With DFT (PBEsol), we obtain for a (11-20) slab of hexagonal calcium gold antimonide (CaAuSb) (P6_3mc, no. 186) (d_slab = 7.0 Å) an EA of 3.8 eV.